Simulation summary

With DFT-r2SCAN, we obtain for F on O's site next to a vacancy of O in beta-Ga2O3 (C2/m) (charge +1, on the O site with 3 Ga at 1.84 to 1.94 Å, atom: F with 3 Ga at 2.05 to 2.12 Å and 1 O at 2.62 Å, part of the defect) a ground-state Bader charge of F of -0.80 e.
With rev-vdW-DF2, we obtain for substitutional Al on one Si site 4.4 Å below the Si-terminated C54-TiSi2(111) surface (axes a < b < c) (remark: this method missed its lab check on pure metals; the clean surface is partly reconstructed) a ΔE_sub (Al from Al(s), Si to Si(s)) of 0.31 eV.
With scalar-relativistic ωB97M-V, we obtain for the aluminum–barium neutral-atom pair in isolation (lowest electronic state found, relative to the separate atoms) (remark: not checked against measurements) a two-body interaction energy at 1.2 Å separation of 72.50 eV, a two-body interaction energy at 1.3 Å separation of 51.51 eV, a two-body interaction energy at 1.4 Å separation of 36.32 eV, a two-body interaction energy at 1.5 Å separation of 25.49 eV, a two-body interaction energy at 1.6 Å separation of 17.89 eV and a two-body interaction energy at 1.8 Å separation of 8.867 eV.
Calculations on the gas-phase dissociative ionization e⁻ + Ir(MeCp)(chd) → Ir(MeCp) + chd⁺ + 2 e⁻ (chd: 1,3-cyclohexadiene) with ωB97M-V//ωB97X-D3(BJ) (remark: not checked against measurements) yield a minimum energy thermochemically required for the reaction at 0 K of 12.75 eV.
With HISS, we obtain for Si dangling-bond defect of the Si_2O≡Si type near the interface of SiO2 on Si(001) (1.3 Å into the Si from interface 1) (remark: one site in one model; the same calculation in HSE06 failed its lab check) an E(+1/0) − EV, with EV of Si of 0.40 eV.
Calculations on Hf_Si-V_Si pair in hafnium silicide (HfSi) (Pnma) with r2SCAN + transition-state theory with r2SCAN vibrations (remark: this method missed its lab check on diffusion in compounds; uses lower magnetic states in which it wasn't relaxed) yield a lg D of the migrating defect in the [100] direction (a axis), D in cm² s⁻¹, 300 °C of -32.0.
With ωB97X-D3(BJ), we obtain for the product complex of the gas-phase protolysis Ir(MeCp)(chd) + N2H4 → Ir(NH2NH)(chd) + MeCpH (singlet; MeCpH: 1-methylcyclopentadiene, chd: 1,3-cyclohexadiene) an entropy minus the summed entropies of the isolated reactants, all at 1 bar and 298 K of -186.3 J/(mol K) and a net charge of the first reactant fragment from Hirshfeld population analysis of -0.05 e.
With ωB97M-V/SMD//B3LYP-D4, we obtain for the aqueous cleavage of the Si-O bond of SiH2(OH)-OSiH3 (a cluster model of hydrogen silsesquioxane) by water (helped by H3PO4) (3 further explicit waters, etchant at 1 mol/L, associative path) (remark: this method missed its lab check) an electronic energy of the pre-reaction complex with respect to the separated reactants of -32.2 kJ mol⁻¹, an electronic energy of the first transition state (Si-O bond formation) relative to the separated reactants of -4.5 kJ mol⁻¹, a ΔE_elec of the intermediate (adduct) vs. separated reactants of -14.1 kJ mol⁻¹, an electronic energy of TS2 (Si–O bond cleavage and 4 H transfers) relative to separated reactants of 29.9 kJ mol⁻¹ and a ΔE_elec of the product complex vs. separated reactants of -23.4 kJ mol⁻¹.
With rev-vdW-DF2, we obtain for the band of the antisymmetric deformation of CH3 bonded to O (mixed with the umbrella of CH3 bonded to O; 16 modes per cell) on (101) surface of α-cristobalite SiO2 with 4.9 OCH3 groups per nm² (1.6 nm² cell) (remark: not checked against measurements) an IIR per cell (E ⊥ surface) of 29 km/mol.
With LAK + Landauer transport, we obtain for the fcc Cu(111) / Al4-terminated Pnma Al3Ni(011) junction (listed from the bottom up, matched at 20:2 surface cells, strained by up to 2.1%, each crystal's close-packed rows turned from the last one's by 7°) (remark: the same calculation in r2SCAN missed its lab check on sharp joins of pure metals; an idealized interface) a RA product of 1.29 fΩ m², a mean electron reflection probability for incidence from the lower Cu of 67.7 %, a R̄ (incident from the upper Al3Ni) of 25.0 % and a Landauer conductance per unit cross-sectional area of 0.3599 ×10¹⁵ S/m².
With a collision-limit estimate on CCSD(T)//PBE0-D3(BJ), we obtain for the gas-phase reaction Ni(MeCp)2 → Ni(MeCp) + MeCp (remark: not checked against measurements) an upper-bound log10 k(p→∞) at 200 °C, with k in s⁻¹ of -21.4, an upper-bound log10 k(p→∞) at 300 °C, with k in s⁻¹ of -14.2 and an upper-bound log10 k(p→∞) at 400 °C, with k in s⁻¹ of -9.1.
With LDA on r2SCAN geometries, we obtain for 1/6[11-2](111) slip in Rh (Fm-3m) (under 3% tensile strain along the plane's normal, counting the work against that constant stress) (remark: not checked against measurements) an unstable stacking-fault energy, relaxed only along the normal of 457 mJ/m² and a generalized stacking fault energy (GSFE) at the end of the slip path, relaxed only normal to the fault plane of 218 mJ/m².
With ωB97M-V//ωB97X-D3(BJ), we obtain for the product complex of the gas-phase ligand exchange InCl3 + AlI3 → InCl2I + AlClI2 (singlet) (remark: not checked against measurements) an enthalpy relative to the separated reactants at 298 K of -172.4 kJ mol⁻¹.
Calculations on atomic F adsorbed on hydroxylated MgO(111), with 13.1 bridging OH per nm² (coverage 1.09 per nm²) with r2SCAN+rVV10 (remark: not checked against measurements; a self-trapped state could be lower; the gap nearly closes, so it's sensitive to the cell and method; at best metastable, as a reacted form is lower in r2SCAN+rVV10) yield an E_ads (negative for stable adsorption) of -2.00 eV and an E(adsorbate/surface) − E(surface) − ½E(F2) of -1.14 eV.
Calculations on the reaction Al(hfac)(CH3)* → Al(CH3)* + hfac* on Al-terminated θ-CuAl2(001) (hfac: hexafluoroacetylacetonate) with harmonic transition-state theory on optB88-vdW//rev-vdW-DF2 (remark: the same calculation in rev-vdW-DF2 missed its lab check on barriers; the surface itself rearranges; the saddle has no imaginary mode on a rigid slab; the barrier may be too low, as DFT didn't follow the whole path) yield a log10 of the reverse rate constant in s⁻¹ at 300 °C, per site at unit coverages of 2.7.
Calculations on the gas-phase protolysis Rh(CH2CHCH2)3 + H2O2 → Rh(CH2CHCH2)2(OOH) + CH3CHCH2 with transition-state theory with Eckart tunneling on ωB97M-V//ωB97X-D3(BJ) (remark: this method missed its lab check on rates) yield a common logarithm of the high-pressure limiting rate coefficient in cm³ molecule⁻¹ s⁻¹ at 100 °C of -20.9, a common logarithm of the high-pressure limiting rate coefficient in cm³ molecule⁻¹ s⁻¹ at 200 °C of -19.7, a common logarithm of the high-pressure limiting rate coefficient in cm³ molecule⁻¹ s⁻¹ at 300 °C of -18.8 and a common logarithm of the high-pressure limiting rate coefficient in cm³ molecule⁻¹ s⁻¹ at 400 °C of -18.2.
With DFT-r2SCAN, we obtain for the bound vacancy–fluorine pair in Ru (P6_3/mmc) (F next to 3 Ru) an energy quantum of the softest of the three localised fluorine vibrations with the host held fixed of 30 meV, a second-lowest of the three local vibrational mode energies of F (host atoms fixed) of 30 meV and a vibrational quantum hν of F in a rigid host (stiffest of three modes) of 37 meV.
Calculations on Al(CH3CH(CH2)CH3)(Me-amd)_ad → Al(Me-amd)_ad + CH3CH(CH2)CH3_ad on a RhAl(110) slab with a mixed Al/Rh top layer (Me-amd: N,N'-dimethylacetamidinate) with optB88-vdW//rev-vdW-DF2 (remark: this method puts whole depositions too far uphill) yield a reaction energy with each species adsorbed separately of 0.27 eV.
Calculations on the etch reaction Cu(s) + 2 HCl(g) + 2 pyridine(g) → CuCl2(py)2(g) + H2(g) (py = pyridine) of bulk Cu (Fm-3m) with RPBE//r2SCAN+rVV10 (remark: only r2SCAN+rVV10 has a lab check's verdict) yield an energy change of the overall reaction per etched atom of -0.23 eV.
With scalar-relativistic MP2, we obtain for the vanadium–cadmium neutral-atom pair in isolation (lowest electronic state found, relative to the separate atoms) (remark: not checked against measurements) a two-body interaction energy at 0.3 Å separation of 7292.1 eV, a two-body interaction energy at 0.35 Å separation of 4905.0 eV, a two-body interaction energy at 0.4 Å separation of 3429.5 eV, a two-body interaction energy at 0.45 Å separation of 2472.9 eV, a two-body interaction energy at 0.5 Å separation of 1833.8 eV and a two-body interaction energy at 0.6 Å separation of 1024.8 eV.
With DFT-r2SCAN, we obtain for an O atom (bonded to 1 In and 3 Zn; 3.86 Å from the defect) at an O vacancy holding one H (charge -1; as H on metal; the missing O was bonded to 1 In and 3 Zn; nearest metals Zn at 1.6 Å, Zn at 1.8 Å, In at 2.0 Å, Zn at 2.2 Å and Zn at 3.1 Å) in In-Ga-Zn oxide (amorphous, 5:1:6 metal atomic ratio) (remark: not checked against measurements; a learned potential made the glass; it may ionize in a larger cell; metals trap two of the electrons, and in HSE06 such forms are almost never as stable as charge +1; without the cell's charged background, about 0.2 eV higher per unit of positive charge; with the core hole its sign may differ) an initial-state O 1s core-level binding energy shift relative to the O average in the defect-free film of -0.02 eV and an initial-state oxygen 1s core-electron binding energy minus that of the same atom without the defect of -0.10 eV.
Calculations on one triplet O2 molecule in amorphous Si40O40N18C10H14 cell representing SiOCN with 11 at.% H (at one cell's bottleneck, in a ring of 10 Si, 4 C and 6 O atoms, centred 1.34 Å from the nearest atom of the undisturbed glass, closest contact O to H 2.14 Å) with r2SCAN on r2SCAN+rVV10 geometries (remark: not checked against measurements; the glass is a bond-switching model; the search can miss sites where the gas takes an electron or reacts; the barrier is only a lower bound for its path) yield an overall permeation barrier along the optimal minimum-energy path (MEP) through the glass, referenced to the isolated gas species of 0.72 eV and an activation energy for diffusion, from the most stable site to the top of the easiest path through the glass of 0.84 eV.
Calculations on a T-phase (P4mm) BaTiO3 (001) layer between two grounded Rh (001) contacts (16 cation planes thick, ending in TiO2 below and BaO above, fcc Rh strained to fit the film, abrupt single-domain model, polarized toward the top interface, reached by spontaneous reversal from the opposite polarity, planes counted from the interface that the polarization points away from) with r2SCAN+rVV10 (remark: not checked against measurements) yield an average Bader charge of the cations in cation plane 7 of 2.28 e, an average Bader charge of the cations in cation plane 8 of 1.56 e, an average Bader charge of the cations in cation plane 9 of 2.28 e, an average Bader charge of the cations in cation plane 10 of 1.56 e, an average Bader charge of the cations in cation plane 11 of 2.28 e and an average Bader charge of the cations in cation plane 12 of 1.56 e.
Calculations on an O atom (neighbours Zn at 1.90 Å (which has 4 O), Zn at 1.95 Å (3 O), Zn at 2.00 Å (4 O), Zn at 2.09 Å (5 O); 3.51 Å from the defect) at an O vacancy (charge +1; the missing O was bonded to 2 Ga and 1 Zn; nearest metals Ga at 2.3 Å, Zn at 2.7 Å, Ga at 3.2 Å, Ga at 3.3 Å and Zn at 3.5 Å) in InGaZnO4 (amorphous) with HSE06 on r2SCAN geometries (remark: not checked against measurements; a learned potential made the glass; this form is never the stable one in HSE06) yield a ¹⁷O isotropic hfcc of -40.0 MHz, a ¹⁷O hyperfine principal value (smallest in magnitude) of -28.0 MHz, a principal value of A(¹⁷O) with the second-largest magnitude of -28.4 MHz and an oxygen-17 principal hyperfine parameter A of largest magnitude of -63.6 MHz.
Calculations on an O atom (bonded to 2 Ga and 1 Zn; 2.88 Å from the defect) at an O vacancy holding one H (charge -1; as H on metal; the missing O was bonded to 2 In and 1 Ga; nearest metals Ga at 1.8 Å, In at 1.8 Å, In at 2.0 Å, Ga at 3.2 Å and Ga at 3.2 Å) in In-Ga-Zn oxide (amorphous, 1:3:2 metal atomic ratio) with DFT-r2SCAN (remark: such values missed their lab check; a learned potential made the glass; it may ionize in a larger cell; metals trap two of the electrons, and in HSE06 such forms are almost never as stable as charge +1) yield an oxygen-17 quadrupolar coupling C_Q of -4.38 MHz and an EFG tensor asymmetry of 0.58.
With rev-vdW-DF2, we obtain for InMe3 adsorbed on bare TiN(111), ending in Ti (coverage 1.08 per nm², reacted: split into InCH3 (on Ti) and 2 × CH3 (on Ti), 2 In-C bonds opened) (remark: the same calculation in r2SCAN+rVV10 missed its lab check; the program warned about an electronic state; may include a change of the slab's magnetic state) an energy of reactive adsorption from the gas phase, negative for exothermic adsorption of -5.77 eV.
With PBE0-D3(BJ)//ωB97X-D3(BJ), we obtain for the gas-phase dissociative electron attachment e⁻ + Hf(tBu)(OMe)3 → Hf(OMe)3 + tBu⁻ (remark: not checked against measurements) a minimum energy thermochemically required for the reaction at 0 K of 2.98 eV.
Calculations on calcium platinum silicide (CaPtSi) (Pnma) (r2SCAN structure, axes b < a < c) with LAK + Boltzmann transport with a constant mean free path (remark: the same calculation in r2SCAN missed its lab check; a component's sign depends on the scattering that is assumed) yield a weak-field ordinary Hall coefficient at 295 K with the magnetic field along the a axis of 3.38 ×10⁻¹⁰ m³/C, an ordinary Hall coefficient R0 at 295 K in a weak field parallel to b (negative for electron-like carriers) of -1.20 ×10⁻¹⁰ m³/C, an ordinary Hall coefficient R0 in the low-field limit (T = 295 K, H ∥ c, negative for electrons) of -1.72 ×10⁻¹⁰ m³/C and an orientation-averaged normal Hall coefficient at 295 K (low field, negative for n-type conduction) of 0.157 ×10⁻¹⁰ m³/C.
With PBEsol ΔSCF on r2SCAN+rVV10 geometries, we obtain for a Hf atom (in C11H24HfN3; bonded to 3 N and 5 C, and to 2 O of the surface) of reacted HfCp(NMe2)3 (split into C9H17HfN2 (on O) and C2H7N (with H from the slab, with no bond to the surface)) on amorphous HfO2 with 6.7 OH groups/nm² (coverage 0.84 per nm²) (remark: its lab check passed, but had no case like this; one small patch, and a learned potential made the glass; other products may be lower; less sure for a transition metal in a compound) a Hf 4f7/2 core-level shift with respect to the substrate line of -0.59 eV.
With r2SCAN ΔSCF, we obtain for the C–C complex (C_{Al}–C_{O}) in alpha-Al2O3 (charge +3, atom: C with 3 O at 1.38 to 1.52 Å and 1 C at 1.49 Å, part of the defect) (remark: such values missed their lab check; less sure, as charge may have moved towards the hole) a C 1s core-level binding energy shift relative to substitutional C on the Al site in charge state +1 of -0.74 eV and a final-state relaxation contribution to the C 1s BE shift (reference: C on the Al sublattice at charge +1) of -0.03 eV.
Calculations on O-vacancy defect near the interface of an amorphous HfO2 film on amorphous Al2O3 (0.5 Å into the amorphous Al2O3 from interface 2, at a site bonded to 2 Al + 1 Hf) with HISS (remark: one site in one model; a metastable level in HSE06; the glass itself may hold the carrier; the same calculation in HSE06 missed its lab check) yield a Fermi level above the amorphous HfO2 VBM at which charge states 0 and -1 have equal formation energy of 5.78 eV and a Fermi level above the amorphous HfO2 VBM at which charge states -1 and -2 have equal formation energy of 5.61 eV.
With ωB97M-V/SMD//B3LYP-D4, we obtain for the first transition state in the aqueous cleavage of the Si-N bond of Si(NHSiH3)3-NH2 (a cluster model of silicon nitride) by F⁻ with NH4⁺ (3 further explicit waters, etchant at 1 mol/L, its parts already together, associative path; at this point: Si-F forms) a WBI(Si–N_leaving) of 0.56, an IAO atomic charge at the Si centre of 1.74 e, a leaving-nitrogen IAO charge of -0.80 e and a forming-bond Si–F Wiberg index of 0.19.